DFT results

1. fluorinated wurtzite ZnO(10-10) at an F density of 11.9 per square nanometre, etch step *ZnF + HF(g) → *ZnF-F + H (on 1 O), where F is shared with Zn and Zn (HF splitting its H-F bond), site Zn initially bonded to O (1.88 Å), O (1.93 Å), O (1.99 Å) and F (2.05 Å), 1.34 nm² cell: r2SCAN+rVV10 (remark: not checked against measurements; the surface is metastable, as it has a lower form) initial-state adsorption energy Ead (negative for binding) -0.58 eV, energy of the product state with respect to the non-interacting reactants -1.14 eV